In experiments on CuGaTe2 (I-42d), the band gap is 1.23 eV (chalcopyrite), the band gap is 1.24 eV (chalcopyrite, direct) and the density is 5.99 g/cm³ (chalcopyrite). chalcopyrite CuGaTe2 was studied in HSE06+D3, where its calculated smallest direct band-gap energy Eg,dir equals 1.58 eV, its calculated band gap including spin-orbit coupling equals 1.33 eV, its volumetric mass density equals 6.15 g cm⁻³ and its ΔE vs. competing phases equals -46 meV atom⁻¹. Ba3Cd2Bi2Sb2 (C2/m) was studied in r2SCAN+rVV10, where its calculated bandgap equals 0.0 eV. Cu4CdZnSn2S8 (P-42m) was studied in r2SCAN+rVV10, where its volumetric mass density equals 4.75 g cm⁻³, its ΔE vs. competing phases equals 11 meV atom⁻¹ and its cohesion energy equals 3.74 eV/atom. Within r2SCAN+rVV10, MgZn3O4 (Cm) is found to have a G of 42 GPa and an elastic modulus (E) of 116 GPa. Within r²SCAN, Sc3ZrO (R3m) is found to have a bulk modulus B0 of 89 GPa. Within r²SCAN, NbPdSi (Pnma) is found to have a volume of 15 Å^3/atom. Tl2CdSnTe4 (I-42m) was studied in phonons at Γ and the response to a field (r2SCAN+rVV10), where its AMSET input static dielectric constant ε0 equals 28.3 and its effective POP energy equals 9 meV. LiSm2FeO6 (P21/c) was studied in r²SCAN (remark: 4f moments left out), where its magnetic moment per atom equals 0.0 μB/atom.